First-principles data

the RPA on a reaction (on r2SCAN's orbitals) run on Rh3Te8 (space group P2/m, no. 10), reaction: uptake_S finished: energy given off on taking up solid S by the RPA = 0.10 eV per S atom